Simulation summary

- Cu2CdSiTeSe3 (#8), substitutional Cr impurity at the Cu site (Cr_Cu): DD-RSH-CAM trap level Et − Ev (+1/0) 1.18 eV, trap depth Ec − Et (+1/0) 0.60 eV
- Na3Fe2Br8 (#12): hybrid DFT (HSE06) theoretical band-gap energy 0.8 eV
- AlGaAs2(110) with a Na overlayer: DFT (r2SCAN) specific interfacial energy -0.52 J m⁻²
- a-As0.13Te0.15Se0.72: r²SCAN with HSE06's shift theoretical Tauc-plot optical bandgap 1.374 eV
- BaPdO3 (#185), absolute temperature 300 K: DFT (r2SCAN) frequency at which the normalised accumulated lattice thermal conductivity reaches 50% 204 cm⁻¹, frequency at which the normalised accumulated lattice thermal conductivity reaches 90% 329 cm⁻¹
- Mg3Nb6O11 (P-3m1), C on O's site, site 3f at 0.5 0 0.5: r²SCAN with HSE06 band edges (remark: further charges may be stable) trap depth Ec − Et (−1/−2) 0.13 eV
- Mg3IrSn3 (#194): DFT (r2SCAN) magnitude of the Ir quadrupole coupling constant 109 MHz, highest pure quadrupole resonance frequency of iridium 54.3 MHz
- PtAuSb (#12), 197Au nuclear gamma resonance (NGR) spectrum: DFT (r2SCAN) QS(Au) -1.61 mm/s, electric field gradient Vzz at Au -15.0 ×10²¹ V/m², asymmetry parameter of the electric field gradient at Au 0.26
- chalcopyrite silver indium telluride, r2SCAN+rVV10 optimized structure: G0W0 from PBE theoretical minimum vertical gap between the valence and conduction bands 0.81 eV [experimental value: smallest direct gap = 1.12 eV (300 K, absorption)]
- K2TlIrBr6 (#148): r²SCAN+rVV10 electric field gradient Vzz at Ir -1.42 ×10²¹ V/m², asymmetry parameter of the electric field gradient at Ir 0.00, magnitude of the Ir quadrupole coupling constant 28.1 MHz, highest pure quadrupole resonance frequency of iridium 14.0 MHz
- OsClF3 (#2), 189Os nuclear gamma resonance (NGR) spectrum: r²SCAN+rVV10 Os quadrupole interaction eQV_zz 34.57 mm/s, electric field gradient Vzz at Os 48.5 ×10²¹ V/m², asymmetry parameter of the electric field gradient at Os 0.44
- Na2CeVO4 (#10): r²SCAN + SOC MAE/V 0.53 MJ/m³, MCA energy 0.34 meV per magnetic atom